Simulation summary

HISS run on bixbyite indium sesquioxide (space group Ia-3, no. 206), point defect Ca_{In}, In site with O coordination number 6 and average bond distance 2.18 Å, supercell moment 1 μB for charge 0, 0 μB for charge -1 (remark: the same atoms are lower as another defect; such values missed their lab check) finished: effective phonon energy ħΩ in charge state 0, along the 0/-1 configuration coordinate = 26 meV, Franck–Condon energy EFC in final charge state -1, from the ground-state geometry of initial charge state 0 = 1.48 eV, Huang–Rhys factor for lattice relaxation after the charge-state change 0 → -1, evaluated in charge state -1 = 42, effective phonon energy ħΩ in charge state -1, along the 0/-1 configuration coordinate = 33 meV, PL FWHM (0 K, electron capture, initial charge 0) = 0.52 eV
HSE06 run on wurtzite beryllia (space group P6_3mc, no. 186), point defect Li_{Be}, spin state with total moment 2 μB for defect charge +1 and 1 μB for defect charge 0 (remark: such values missed their lab check) finished: effective phonon energy ħΩ in charge state +1, along the +1/0 configuration coordinate = 75 meV, Franck–Condon energy EFC in final charge state 0, from the ground-state geometry of initial charge state +1 = 1.10 eV, Huang–Rhys factor for lattice relaxation after the charge-state change +1 → 0, evaluated in charge state 0 = 11, effective phonon energy ħΩ in charge state 0, along the +1/0 configuration coordinate = 92 meV, PL FWHM (0 K, electron capture, initial charge +1) = 0.67 eV
HSE06 run on monoclinic gallia, point defect Sr_{Ga}, at the Ga site with 6 O neighbors (average distance 2.00 Å), spin moment 2 μB in the +1 charge state and 1 μB in the 0 charge state, with the 0 charge state in a metastable structure (remark: the same atoms are lower as another defect; such values missed their lab check) finished: effective phonon energy ħΩ in charge state +1, along the +1/0 configuration coordinate = 32 meV, Franck–Condon energy EFC in final charge state 0, from the ground-state geometry of initial charge state +1 = 1.29 eV, Huang–Rhys factor for lattice relaxation after the charge-state change +1 → 0, evaluated in charge state 0 = 30, effective phonon energy ħΩ in charge state 0, along the +1/0 configuration coordinate = 38 meV
DD-r2SCAN run on rhombohedral perovskite lanthanum aluminum oxide, point defect V_{La}, spin state with total moment 4 μB for defect charge +1 and 3 μB for defect charge 0 (remark: the spin is unsure; such values missed their lab check) finished: effective phonon energy ħΩ in charge state +1, along the +1/0 configuration coordinate = 28 meV, Franck–Condon energy EFC in final charge state 0, from the ground-state geometry of initial charge state +1 = 1.18 eV, Huang–Rhys factor for lattice relaxation after the charge-state change +1 → 0, evaluated in charge state 0 = 31, effective phonon energy ħΩ in charge state 0, along the +1/0 configuration coordinate = 31 meV